Calculated properties

Task: estimate the LAK on r²SCAN geometries result for an O atom (bonded to 2 Ga and 1 Zn; 2.49 Å from the defect) at an O vacancy (charge +2; the missing O was bonded to 3 Ga and 1 Zn; nearest metals Zn at 2.3 Å, Ga at 2.4 Å, Ga at 2.5 Å, Ga at 2.6 Å and Ga at 3.2 Å) in amorphous Ga-Zn oxide (Ga:Zn = 5:1) (remark: such values missed their lab check; a learned potential made the glass; includes a lasting rearrangement of the glass).
Answer: quadrupole coupling C_Q of ¹⁷O 4.71 MHz

Q: What does LAK on r²SCAN geometries give for an O atom (bonded to 2 Ga and 1 Zn at 1.80 to 1.95 Å) in amorphous Ga-Zn oxide (Ga:Zn = 1:1) (defect-free, quenched sample 6) (remark: such values missed their lab check; a learned potential made the glass)?
A: The quadrupole coupling C_Q of ¹⁷O is 4.60 MHz.

Task: estimate the LAK on r²SCAN geometries result for an O atom (bonded to 3 In and 1 Zn; 3.42 Å from the defect) at an O vacancy (charge +2; the missing O was bonded to 1 In, 2 Ga and 1 Zn; nearest metals Zn at 2.2 Å, Ga at 2.3 Å, Ga at 2.4 Å, In at 2.5 Å and Zn at 3.4 Å) in amorphous InGaZnO_x (In/Ga/Zn molar ratio 3/1/2) (remark: such values missed their lab check; a learned potential made the glass).
Answer: quadrupole coupling C_Q of ¹⁷O -2.57 MHz

Q: What does HSE06 on r²SCAN geometries give for an O atom (bonded to 1 In and 3 Zn; 2.71 Å from the defect) at an O vacancy holding two H (charge 0; as two H on metals; the missing O was bonded to 1 In and 2 Zn; nearest metals Zn at 2.0 Å, In at 2.1 Å, Zn at 2.3 Å, In at 3.4 Å and In at 3.4 Å) in indium zinc oxide (amorphous, 2 In per 1 Zn) (remark: such values missed their lab check; a learned potential made the glass)?
A: The quadrupole coupling C_Q of ¹⁷O is -1.39 MHz.

Q: What does LAK on r²SCAN geometries give for an O atom (bonded to 4 In at 2.10 to 2.39 Å) in indium zinc oxide (amorphous, 5 In per 1 Zn) (no defects, quench #3) (remark: such values missed their lab check; a learned potential made the glass; the sign means little, as η is near 1)?
A: The quadrupole coupling C_Q of ¹⁷O is 1.26 MHz.

Q: What does HSE06 on r²SCAN geometries give for an O atom (bonded to 2 In, 1 Ga and 1 Zn; 2.96 Å from the defect) at an O vacancy holding two H (charge 0; as two H on metals; the missing O was bonded to 1 In, 1 Ga and 2 Zn; nearest metals In at 2.1 Å, Zn at 2.1 Å, Zn at 2.1 Å, Ga at 2.5 Å and Zn at 3.4 Å) in amorphous In-Ga-Zn oxide (In:Ga:Zn = 1:1:2) (remark: such values missed their lab check; a learned potential made the glass; the sign means little, as η is near 1)?
A: The quadrupole coupling C_Q of ¹⁷O is 2.45 MHz.

Q: What does LAK on r²SCAN geometries give for an O atom (bonded to 1 In and 3 Zn; 3.14 Å from the defect) at an O vacancy holding one H (charge -1; as H on metal; the missing O was bonded to 3 Zn; nearest metals Zn at 1.7 Å, Zn at 1.7 Å, Zn at 2.8 Å, Zn at 3.1 Å and In at 3.1 Å) in indium zinc oxide (amorphous, 1 In per 2 Zn) (remark: such values missed their lab check; a learned potential made the glass; it may ionize in a larger cell; metals trap two of the electrons, and in HSE06 such forms are almost never as stable as charge +1; includes a lasting rearrangement of the glass)?
A: The quadrupole coupling C_Q of ¹⁷O is 1.62 MHz.

Q: What does DFT-r2SCAN give for an O atom (bonded to 2 In and 1 Ga; to 2 In and 2 Ga without the defect; 2.90 Å from the defect) at an O vacancy (charge +2; the missing O was bonded to 1 In, 2 Ga and 1 Zn; nearest metals In at 2.4 Å, Ga at 2.5 Å, Zn at 2.7 Å, Ga at 2.8 Å and Zn at 3.2 Å) in amorphous InGaZnO_x (In/Ga/Zn molar ratio 1/4/1) (remark: such values missed their lab check; a learned potential made the glass; includes a lasting rearrangement of the glass)?
A: The quadrupole coupling C_Q of ¹⁷O is 4.83 MHz and the field-gradient asymmetry η is 0.48.

Task: estimate the LAK on r²SCAN geometries result for an O atom (bonded to 1 In, 2 Ga and 1 Zn; to 1 In and 2 Ga without the defect; 3.64 Å from the defect) at an O vacancy (charge +2; the missing O was bonded to 2 Ga and 1 Zn; nearest metals Ga at 2.0 Å, Zn at 2.1 Å, Zn at 2.7 Å, Ga at 3.2 Å and Ga at 3.2 Å) in amorphous In-Ga-Zn oxide (In:Ga:Zn = 2:3:1) (remark: such values missed their lab check; a learned potential made the glass; includes a lasting rearrangement of the glass).
Answer: quadrupole coupling C_Q of ¹⁷O 3.18 MHz

Task: estimate the HSE06 on r²SCAN geometries result for an O atom (bonded to 3 Ga; 3.88 Å from the defect) at an O vacancy holding two H (charge +2; as one H on metal and a hydroxyl; the missing O was bonded to 3 Ga; nearest metals Ga at 1.7 Å, Ga at 2.1 Å, Ga at 2.9 Å, Ga at 3.3 Å and Ga at 3.4 Å) in a-Ga2O3 (remark: such values missed their lab check; a learned potential made the glass).
Answer: quadrupole coupling C_Q of ¹⁷O 5.59 MHz

Q: What does LAK on r²SCAN geometries give for an O atom (bonded to 2 In, 1 Ga and 1 Zn at 1.84 to 2.17 Å) in amorphous In-Ga-Zn oxide (In:Ga:Zn = 1:1:4) (defect-free, quenched sample 6) (remark: such values missed their lab check; a learned potential made the glass)?
A: The quadrupole coupling C_Q of ¹⁷O is -2.17 MHz.

Task: estimate the LAK on r²SCAN geometries result for an O atom (bonded to 1 In and 2 Ga; 3.08 Å from the defect) at an O vacancy holding two H (charge 0; as two H on metals; the missing O was bonded to 1 In and 2 Ga; nearest metals Ga at 2.0 Å, Ga at 2.2 Å, In at 2.3 Å, Ga at 2.8 Å and Ga at 3.5 Å) in indium gallium oxide (amorphous, 1 In per 2 Ga) (remark: such values missed their lab check; a learned potential made the glass; the sign means little, as η is near 1).
Answer: quadrupole coupling C_Q of ¹⁷O 2.06 MHz

Q: What does LAK on r²SCAN geometries give for an O atom (bonded to 2 In and 1 Ga; 3.48 Å from the defect) at an O vacancy with one H 4.1 Å away (charge -1; as H on metal; the missing O was bonded to 2 Ga and 1 Zn; the metals nearest to the vacant site are In at 2.0 Å, In at 2.1 Å, In at 2.4 Å, Ga at 2.8 Å and Ga at 3.5 Å) in amorphous InGaZnO4 (remark: such values missed their lab check; a learned potential made the glass; it may ionize in a larger cell; metals trap two of the electrons, and in HSE06 such forms are almost never as stable as charge +1)?
A: The quadrupole coupling C_Q of ¹⁷O is 4.57 MHz.

Q: What does LAK on r²SCAN geometries give for an O atom (bonded to 1 Ga and 2 Zn; 3.73 Å from the defect) at interstitial H (charge +1; as a hydroxyl; nearest metals Ga at 2.5 Å, In at 2.6 Å, Ga at 2.6 Å, In at 2.7 Å and In at 2.8 Å) in amorphous InGaZnO_x (In/Ga/Zn molar ratio 3/2/1) (remark: such values missed their lab check; a learned potential made the glass)?
A: The quadrupole coupling C_Q of ¹⁷O is 5.02 MHz.

Task: estimate the DFT-r2SCAN result for an O atom (bonded to 2 In and 1 Ga; 2.94 Å from the defect) at an O vacancy holding one H (charge -1; as H on metal; the missing O was bonded to 2 In and 2 Ga; nearest metals In at 1.9 Å, Ga at 2.1 Å, In at 2.2 Å, Ga at 2.3 Å and Ga at 3.4 Å) in amorphous In-Ga oxide (In:Ga = 2:1) (remark: such values missed their lab check; a learned potential made the glass; it may ionize in a larger cell; metals trap two of the electrons, and in HSE06 such forms are almost never as stable as charge +1; includes a lasting rearrangement of the glass).
Answer: quadrupole coupling C_Q of ¹⁷O 5.42 MHz and field-gradient asymmetry η 0.35

Task: estimate the r²SCAN with semicore states result for an O atom (bonded to 2 In and 2 Zn at 1.92 to 2.27 Å) (the higher in coupling of 2 such) in indium zinc oxide (amorphous, 1 In per 1 Zn) (no defects, quench #7) (remark: such values missed their lab check; a learned potential made the glass).
Answer: quadrupole coupling C_Q of ¹⁷O 2.04 MHz

Task: estimate the HSE06 on r²SCAN geometries result for an O atom (bonded to 1 Ga and 3 Zn; 2.60 Å from the defect) at an O vacancy holding one H (charge -1; as H on metal; the missing O was bonded to 4 Zn; nearest metals Zn at 1.8 Å, Zn at 1.8 Å, Zn at 2.0 Å, Zn at 2.2 Å and Ga at 3.1 Å) in gallium zinc oxide (amorphous, 1 Ga per 2 Zn) (remark: such values missed their lab check; a learned potential made the glass; it may ionize in a larger cell; metals trap two of the electrons, and in HSE06 such forms are almost never as stable as charge +1).
Answer: quadrupole coupling C_Q of ¹⁷O 2.62 MHz

Task: estimate the LAK on r²SCAN geometries result for an O atom (bonded to 4 Zn; 3.35 Å from the defect) at an O vacancy holding one H (charge +1; as H on metal; the missing O was bonded to 3 In and 1 Zn; nearest metals In at 2.0 Å, In at 2.1 Å, Zn at 2.5 Å, In at 2.6 Å and Zn at 3.2 Å) in amorphous In-Ga-Zn oxide (In:Ga:Zn = 2:1:3) (remark: such values missed their lab check; a learned potential made the glass).
Answer: quadrupole coupling C_Q of ¹⁷O 1.59 MHz

Q: What does DFT-r2SCAN give for an O atom (bonded to 4 Zn; 3.11 Å from the defect) at interstitial H (charge -1; as a hydroxyl; nearest metals Zn at 2.5 Å, Zn at 2.6 Å, Zn at 2.7 Å, Zn at 2.7 Å and In at 2.9 Å) in indium zinc oxide (amorphous, 1 In per 3 Zn) (remark: such values missed their lab check; a learned potential made the glass; it may ionize in a larger cell; metals trap two of the electrons, and in HSE06 such forms are almost never as stable as charge +1; includes a lasting rearrangement of the glass; the sign means little, as η is near 1)?
A: The quadrupole coupling C_Q of ¹⁷O is 2.46 MHz and the field-gradient asymmetry η is 0.91.

Q: What does LAK on r²SCAN geometries give for an O atom (bonded to 3 In and 1 Zn; 3.13 Å from the defect) at an O vacancy with one H 3.6 Å away (charge -1; as H on metal; the missing O was bonded to 3 In and 1 Zn; the metals nearest to the vacant site are In at 1.7 Å, In at 2.0 Å, In at 2.3 Å, In at 3.5 Å and In at 3.9 Å) in amorphous InGaZnO_x (In/Ga/Zn molar ratio 10/1/1) (remark: such values missed their lab check; a learned potential made the glass; it may ionize in a larger cell; metals trap two of the electrons, and in HSE06 such forms are almost never as stable as charge +1; the sign means little, as η is near 1)?
A: The quadrupole coupling C_Q of ¹⁷O is -2.19 MHz.

Task: estimate the LAK on r²SCAN geometries result for an O atom (bonded to 2 Ga and 1 Zn; 2.87 Å from the defect) at an O vacancy holding two H (charge 0; as two H on metals; the missing O was bonded to 1 Ga and 3 Zn; nearest metals Zn at 1.7 Å, Zn at 2.0 Å, Ga at 2.3 Å, Zn at 2.9 Å and Ga at 3.2 Å) in amorphous InGaZnO_x (In/Ga/Zn molar ratio 1/3/2) (remark: such values missed their lab check; a learned potential made the glass).
Answer: quadrupole coupling C_Q of ¹⁷O 3.76 MHz

Task: estimate the HSE06 on r²SCAN geometries result for an O atom (bonded to 2 In and 2 Zn; 3.87 Å from the defect) at an O vacancy holding one H (charge -1; as H on metal; the missing O was bonded to 1 Ga and 2 Zn; nearest metals Zn at 1.6 Å, Ga at 1.6 Å, Zn at 2.6 Å, Zn at 2.7 Å and Zn at 3.4 Å) in amorphous InGaZnO_x (In/Ga/Zn molar ratio 2/1/1) (remark: such values missed their lab check; a learned potential made the glass; it may ionize in a larger cell; metals trap two of the electrons, and in HSE06 such forms are almost never as stable as charge +1).
Answer: quadrupole coupling C_Q of ¹⁷O 2.01 MHz

Task: estimate the HSE06 on r²SCAN geometries result for an O atom (bonded to 2 Ga and 1 Zn; 3.25 Å from the defect) at an O vacancy holding one H (charge -1; as H on metal; the missing O was bonded to 1 In, 1 Ga and 1 Zn; nearest metals In at 1.6 Å, Zn at 1.9 Å, Ga at 2.1 Å, Ga at 3.1 Å and Ga at 3.3 Å) in amorphous InGaZnO_x (In/Ga/Zn molar ratio 1/2/1) (remark: such values missed their lab check; a learned potential made the glass; it may ionize in a larger cell; metals trap two of the electrons, and in HSE06 such forms are almost never as stable as charge +1; includes a lasting rearrangement of the glass).
Answer: quadrupole coupling C_Q of ¹⁷O 5.54 MHz

Task: estimate the LAK on r²SCAN geometries result for an O atom (bonded to 2 Ga and 1 Zn at 1.81 to 1.93 Å) in gallium zinc oxide (amorphous, 2 Ga per 1 Zn) (no defects, quench #5) (remark: such values missed their lab check; a learned potential made the glass).
Answer: quadrupole coupling C_Q of ¹⁷O 4.60 MHz